Within HISS, a two-dimensional crystal of InSb₅Te₉ (Cm, #8) (2 layers) is found to have a calculated E_g of 0.61 eV. The (100) surface of CsAlCl4 (Pnma) (11.6 Å film) was studied in TASK (remark: doubtful), where its calculated E_g equals 7.83 eV. Within HSE06, a Pt₃Ni₅(110) slab (P4/mmm, #123) (3.8 Å film) is found to have a calculated E_g of 0.00 eV. Within HSE06, a MgPd₂Cu(110) slab (Fm3̄m, #225) (10.7 Å film) is found to have a calculated E_g of 0.00 eV. a Cu₃Ge(0001) slab (P6₃/mmc, #194) (12.5 Å film) was studied in PBEsol, where its calculated E_g equals 0.00 eV. The (010) surface of MgCdSe2 (Cm) (8.5 Å film) was studied in HSE06, where its calculated E_g equals 2.94 eV. Ca2SiGeO6 (Fm-3m) was studied in HISS, where its calculated E_g equals 5.46 eV. a CoAu₂Zn₅(100) slab (I4/mmm, #139) (9.8 Å film) was studied in r2SCAN, where its calculated E_g equals 0.00 eV. Within PBEsol, a CsCuF₃(100) slab (P4/mbm, #127) (6.4 Å film) is found to have a calculated E_g of 0.00 eV. Zn₄Se₂STe (I4̄2m, #121) was studied in DD-r2SCANH, where its calculated E_g equals 2.75 eV. The (110) surface of HfZrMoIr (F-43m) (11.5 Å film) was studied in r2SCAN, where its calculated E_g equals 0.00 eV. Within HSE06, a Ru₃Pt₅(110) slab (P4/mmm, #123) (3.8 Å film) is found to have a calculated E_g of 0.00 eV. a Mg₃VRh₄(110) slab (P4/mmm, #123) (6.5 Å film) was studied in HSE06, where its calculated E_g equals 0.00 eV. a V₃Rh₂Pt(110) slab (P4/mmm, #123) (7.6 Å film) was studied in HSEsol, where its calculated E_g equals 0.00 eV. The (100) surface of ScPd5Ag2 (I4/mmm) (4.0 Å film) was studied in r2SCAN+D3(BJ), where its calculated E_g equals 0.00 eV. Within r2SCAN-L, NbMo₃WAl (Cm, #8) is found to have a calculated E_g of 0.00 eV. Within r2SCAN+SOC, a Hf₅N₄(100) slab (I4/m, #87) (10.6 Å film) is found to have a calculated E_g of 0.00 eV. Within PBEsol, a MgPtAgGa(110) slab (F4̄3m, #216) (4.5 Å film) is found to have a calculated E_g of 0.00 eV. Co₃NiAu₂Cu₂N₂ (Fmmm, #69) was studied in PBEsol+DMFT, where its calculated E_g equals 0.00 eV. Within HSE06, a TiNi₄Cu₃(100) slab (I4/mmm, #139) (9.1 Å film) is found to have a calculated E_g of 0.00 eV. A thin (100)-oriented layer of YSc₂Sb₃ (about 8 Å thick ({110} on the underlying cubic axes), with Lu for the outermost Y) was studied in HISS, where its calculated E_g equals 0.00 eV. The (010) surface of Cd4HgS3Se2 (R3m) (4.2 Å film) was studied in HSE06, where its calculated E_g equals 2.72 eV. Within HSE06, the (100) surface of Fr2HgF2Cl2 (I4/mmm) (5.0 Å film) is found to have a calculated E_g of 4.48 eV. Within HSE06, ZnHg3Ge2Te8 (C2) is found to have a calculated E_g of 0.78 eV.